Simulation summary

## Si (Fd-3m) with Mn on 3.12% of the Si sites (1.5×10²¹ cm⁻³), periodic array of neutral dopants, at the undoped r2SCAN lattice, no spin-orbit coupling
DFT-r2SCAN results
remark: not checked against measurements; its carriers are neither clearly free nor bound; the valence band edge is ill-defined
theoretical second-lowest majority-spin impurity band in the forbidden gap, mean energy relative to the valence band edge: 0.46 eV
theoretical minimum energy of the second-lowest majority-spin defect band within the gap, measured from the valence-band edge: 0.19 eV
theoretical top of the second-lowest majority-spin impurity band in the gap above the valence band edge: 0.90 eV
occupation of the second-lowest majority-spin in-gap impurity band: 10 %
Mn weight of the second-lowest majority-spin in-gap impurity band: 28 %
percentage of the second-lowest-energy majority-spin dopant-induced gap band residing on atoms next to manganese: 28 %

## InAlP₂(P-4m2):O_P 3.12%, 6.8×10²⁰ cm⁻³, ordered alloy, periodic array of neutral dopants, at the undoped r2SCAN lattice, no spin-orbit coupling
LAK on r2SCAN geometries results
remark: not checked against measurements
theoretical second-lowest majority-spin impurity band in the forbidden gap, mean energy relative to the valence band edge: 2.19 eV
theoretical minimum energy of the second-lowest majority-spin defect band within the gap, measured from the valence-band edge: 2.10 eV
theoretical top of the second-lowest majority-spin impurity band in the gap above the valence band edge: 2.32 eV
occupation of the second-lowest majority-spin in-gap impurity band: 0.0 %
O weight of the second-lowest majority-spin in-gap impurity band: 4 %
percentage of the second-lowest-energy majority-spin dopant-induced gap band residing on atoms next to oxygen: 52 %

## cubic BN (F-43m) with a 6.25% Ge fraction on the N sublattice (5.3×10²¹ cm⁻³), periodic array of neutral dopants, at the undoped r2SCAN lattice, site symmetry -43m, no spin-orbit coupling
TASK on r2SCAN geometries results
remark: not checked against measurements; another form is close in energy, and other methods may prefer it; its carriers are neither clearly free nor bound; the valence band edge is ill-defined
theoretical second-lowest majority-spin impurity band in the forbidden gap, mean energy relative to the valence band edge: 1.73 eV
theoretical minimum energy of the second-lowest majority-spin defect band within the gap, measured from the valence-band edge: 1.25 eV
theoretical top of the second-lowest majority-spin impurity band in the gap above the valence band edge: 2.22 eV
occupation of the second-lowest majority-spin in-gap impurity band: 99 %
Ge weight of the second-lowest majority-spin in-gap impurity band: 34 %
percentage of the second-lowest-energy majority-spin dopant-induced gap band residing on atoms next to germanium: 26 %

## heavily selenium-doped AlN (P63mc, 6.25% of the nitrogen replaced, 3.0×10²¹ dopant atoms/cm³), periodic array of neutral dopants, at the undoped r2SCAN lattice, no spin-orbit coupling
DFT-r2SCAN results
remark: not checked against measurements; the structure may be peculiar to so small a cell
theoretical second-lowest majority-spin impurity band in the forbidden gap, mean energy relative to the valence band edge: 2.91 eV
theoretical minimum energy of the second-lowest majority-spin defect band within the gap, measured from the valence-band edge: 2.37 eV
theoretical top of the second-lowest majority-spin impurity band in the gap above the valence band edge: 3.16 eV
occupation of the second-lowest majority-spin in-gap impurity band: 100 %
Se weight of the second-lowest majority-spin in-gap impurity band: 1 %
percentage of the second-lowest-energy majority-spin dopant-induced gap band residing on atoms next to selenium: 38 %

## β-phase Ga₂O₃ (C2/m) at a doping level of 3.2×10²¹ cm⁻³ (V substituting for 8.33% of the Ga atoms), periodic array of neutral dopants, site beside 6 O, at the undoped r2SCAN lattice, no spin-orbit coupling
TASK on r2SCAN geometries results
remark: not checked against measurements
theoretical second-lowest majority-spin impurity band in the forbidden gap, mean energy relative to the valence band edge: 2.68 eV
theoretical minimum energy of the second-lowest majority-spin defect band within the gap, measured from the valence-band edge: 2.63 eV
theoretical top of the second-lowest majority-spin impurity band in the gap above the valence band edge: 2.73 eV
occupation of the second-lowest majority-spin in-gap impurity band: 100 %
V weight of the second-lowest majority-spin in-gap impurity band: 86 %
percentage of the second-lowest-energy majority-spin dopant-induced gap band residing on atoms next to vanadium: 9 %